Computed values

r2SCAN+U predicts that V3KSi2O9 (P63/mmc) has an enthalpy of formation of -2.8 eV atom⁻¹.
DFT (r2SCAN) predicts that NiZnGe (P4/nmm) has an enthalpy of formation of -0.2 eV atom⁻¹.
DFT (r2SCAN) predicts that Al2Ba5Ge7 (C2/m) has an enthalpy of formation of -0.6 eV atom⁻¹.
DFT (r2SCAN) predicts that Mn4WTa (P-3m1) has an enthalpy of formation of 0.0 eV atom⁻¹.